zinc-blende ScN [F-43m] | DFT (LDA) | computed band gap: 2.3 eV; vs expt.: ScN (Fm-3m): band gap = 0.9 eV
Ti2TaRu6Al3 [P-3m1, trigonal], neutral V_Ti defect, supercell of 36 atoms | DFT-PBEsol | density of states N(E) averaged over approximately EF ± 0.4 eV: 0.703 states/eV per atom